Simulation summary

- hydroxylated monoclinic HfO2(-111), with 2.3 terminal OH and 2.3 bridging OH per nm², C atom (in C12H15HfO; bonded to 3 C and Hf; one of 2 alike) of the adsorbed product of the step O-Hf(MeCp)2(OMe)* + H2O → O-Hf(MeCp)2(OH)* + MeOH (earlier: Hf(MeCp)2Me(OMe) binds at O-H and loses Me as CH4), coverage 0.76 per nm²: r2SCAN ΔSCF on r2SCAN+rVV10 geometries (remark: not checked against measurements; the product may have lower forms) core-level C 1s binding-energy shift (relative to C bonded to 3 C and Hf in gaseous Hf(MeCp)2Me(OMe)) -0.12 eV
- amorphous SiO2 (OSiMe3: 2.1 nm⁻², OH: 2.1 nm⁻²), C atom (in C5H8O2; bonded to 2 C and O) of reacted acetylacetone (enol) (turned into C6H11O2 (with CH3 from the slab, on Si)), coverage 0.69 per nm²: HSE06 ΔSCF on r2SCAN+rVV10 geometries (remark: not checked against measurements; one small patch, and a learned potential made the glass; the surface is metastable, as it has a lower form; other products may be lower) C 1s CLS (ref. C in gas-phase acacH, bonded to O and 2 C, heavy-neighbour distances 1.31, 1.38 and 1.49 Å) -1.88 eV